We ran DFT (PBEsol) on the (001) surface of ZrSi2 (space group Cmcm) (5.5 Å film) and found that its density of states within about 0.2 eV of the Fermi energy is 0.481 states/eV per atom.
When a (0001) slab of corundum (aluminium oxide) (6.5 Å film) is calculated with DFT (r2SCAN), the calculated minimum direct band gap is 5.997 eV. In experiments on bulk Al2O3 (hR10, R-3c), the band gap is 8.7 eV (ceramic, >99% purity).
When Te_{Br} in matlockite-type BrFPb (1 in 8) is calculated with DFT (PBEsol), the unit-cell parameter a is 4.148 Å, the lattice parameter c is 7.642 Å, the average distance from the dopant site to its 13 nearest neighbors is 3.435 Å and the change in cell volume per atom is 1.533 %.
We ran DFT (PBE) on neutral V_{B} (site 2 of 5) in AsB₅N₂P₂ (space group No. 8) (40-atom cell) (remark: doubtful: the result may have an error that comes from the set-up or the analysis) and found that its average outward displacement of the defect's nearest neighbors is 0.223 Å.
When manganese(III) arsenate (MnAsO₄) (space group No. 63) is calculated with DFT (PBE), the D_calc is 4.420 g/cm³, the ⟨dNN⟩ is 1.752 Å, the unit-cell parameter a is 5.534 Å, the lattice parameter b is 8.058 Å, the lattice parameter c is 6.532 Å and the average distance from As to its 4 nearest neighbors is 1.730 Å.
We ran HSEsol on ordered Sn₀.₅Si₀.₅O₂(100) surface (space group No. 82) (13.1 Å film) and found that its ionization potential is 9.34 eV.
We ran DFT (PBE) on a (110)-cut slab of MnSb₄ (about 8 Å thick, with P for the outermost Sb) and found that its magnetic moment per atom is 0.69 Bohr magnetons per atom.
When a neutral N vacancy (next to 1 Al and 5 Sc) in Sc3Al2N5 (space group C2/m) (30-atom cell, from the pure elements) is calculated with DFT (PBE) (remark: doubtful: it includes the strain energy of another functional's geometry), the formation energy is 3.54 eV.
When neutral Oᵢ in palladium diarsenide (PdAs₂) (space group No. 205) (24-atom cell) is calculated with DFT (PBE), the density of states within about 0.4 eV of the Fermi energy is 0.249 states/eV per atom.
When ordered Mg₀.₅Zn₀.₅F₂(100) surface (space group No. 113) (4.7 Å film) is calculated with DFT (PBE), the EA is 4.12 eV.
We ran DFT (PBEsol) on ordered Na₀.₂₅Li₀.₇₅TaO₃ (space group No. 155) and found that its volume per atom is 10.9 Å³ per atom.
When CuCrSe2 (space group R3m) is calculated with DFT (r2SCAN), the highest spin magnetic moment among all atomic sites is 3.130 μB.
When AlGa₂NP₂(010) surface (space group No. 8) (7.3 Å film) is calculated with DFT (PBE), the calculated minimum direct band gap is 1.822 eV.
We ran revTPSS on AuGa (space group No. 62) (remark: doubtful: the k-mesh, or the interpolation on it, may be too coarse) and found that its density of states within about 0.4 eV of the Fermi energy is 0.280 states/eV per atom.
When FeNi(10-10) surface (space group No. 166) (5.0 Å film) is calculated with DFT (PBEsol), the magnetic moment per atom is 1.80 Bohr magnetons per atom.
We ran PBE+D3(BJ) on neutral V_{Te} in HfSeTe (space group No. 156) (27-atom cell) and found that its average outward displacement of the defect's nearest neighbors is 0.281 Å and its maximum host-atom displacement Δr_max is 0.287 Å.
We ran DFT (PBEsol) on orthorhombic nickel monogermanide(100) surface (space group No. 62) (7.9 Å film) and found that its E_surf is 2.02 J/m^2.
We ran PET-MAD-S 1.6 (machine-learned potential) on β-BaCu₂S₂ and found that its enthalpy of formation is -1.15 eV per atom.
We ran PBE+D3(BJ) on a sheet of α-HgI2 (space group P42/nmc) (3 layers) and found that its EA is 4.62 eV.
When a sheet of TaMoSe4 is calculated with DFT (PBE), the E_vac − EF is 5.41 eV.
When Au₄Mn(110) surface (space group No. 87) (13.7 Å film) is calculated with DFT (PBEsol), the ⟨dNN⟩ is 2.765 Å, the film thickness (nucleus to nucleus) is 12.42 Å and the smallest interatomic separation is 2.693 Å.
When NbO₈VW₂ (space group No. 47) is calculated with MS2 (remark: doubtful: it includes the strain energy of another functional's geometry), the enthalpy of formation is -2.18 eV per atom.
When Al_{Mg} (next to 1 Se and 3 Te) in Mg₃SeTe₂ (space group No. 44) (1 in 15) is calculated with DFT (PBEsol), the unit-cell parameter a is 4.419 Å, the lattice parameter b is 13.33 Å, the lattice parameter c is 6.233 Å, the average distance from the dopant site to its 4 nearest neighbors is 2.612 Å and the change in cell volume per atom is -0.657 %.
When a (0001)-cut slab of cobalt metal (Co) (about 12 Å thick, with Ru for the outermost Co) is calculated with DFT (PBE), the magnetic moment per atom is 0.94 Bohr magnetons per atom.
We ran rev-vdW-DF2 on neutral Se_{Te} in ordered WSe₁.₅Te₀.₅ (space group No. 156) (24-atom cell, from the pure elements) and found that its formation energy is -0.91 eV.
When YZrRu2Cu2 (space group P3m1) is calculated with DFT (PBEsol), the unit-cell parameter a is 5.156 Å, the lattice parameter c is 8.411 Å, the D_calc is 8.736 g/cm³, the ⟨dNN⟩ is 2.682 Å and the average distance from Y to its 16 nearest neighbors is 3.082 Å.
We ran DFT (PBE) on C₆Ta₅Zr (space group No. 12) and found that its density of states within about 0.4 eV of the Fermi energy is 0.309 states/eV per atom.
When neutral v_{W} (site 3 of 4) in Ge₃Si₇VW₄ (space group No. 8) (30-atom cell, from the pure elements) is calculated with DFT (PBEsol), the formation energy is 3.20 eV.
When C₁₂HfSi₉Ta₂ (space group No. 157) is calculated with PET-OMat-S (machine-learned potential), the modulus of rigidity (Hill average) is 78.96 GPa, the Hill Young's modulus EH is 208.1 GPa, the frequency of the highest optical mode at Γ in the computed cell is 825.5 cm^-1 and the ΔE_mix vs. P3m1 TaSi₃C₄ and P3m1 HfSi₃C₄ is -6.078 meV/atom.
We ran WC on the (11-20) surface of GaBP2 (space group P3m1) (3.5 Å film) and found that its calculated band-gap energy is 1.23 eV.
When Fe₂MnNi₃(110) surface (space group No. 47) (4.0 Å film) is calculated with DFT (PBEsol), the magnetic moment per atom is 1.91 Bohr magnetons per atom.
We ran DFT (PBE) on GeSiW(110) surface (space group No. 107) (11.5 Å film) (remark: doubtful) and found that its density of states within about 0.2 eV of the Fermi energy is 0.583 states/eV per atom.